First-principles data

threefold-coordinated Ga atom with one dangling bond and three N neighbours, near the interface between SiO2 and the polar faces of Al0.25Ga0.75N, 0.6 Å into the Al0.25Ga0.75N from interface 1, the metal face, (0001), of Al0.25Ga0.75N against SiO2, total charge 0, reaction: among the atoms of Ga-H + H2O, a step that breaks Ga-H and O-H and forms Ga-O and H-H
functional: HISS
remark: one path at one site in one model; a more direct path may be much lower; not checked against measurements
E(TS) w.r.t. isolated passivated site (q = 0) + gas-phase H2O: -1.06 eV

a Ge dangling bond (backed by two Ge and one O) near the interface of HfO2 on Ge(001), 0.4 Å into the Ge from interface 2, the lower (001) face of Ge against HfO2, total charge 0, reaction: Ge-H + H2O → Ge-OH + H2
functional: HISS
remark: one path at one site in one model; an end point may not be fully relaxed; may include a change elsewhere in the stack; more than one step, with one saddle converged; not checked against measurements
E(TS) w.r.t. isolated passivated site (q = 0) + gas-phase H2O: 0.43 eV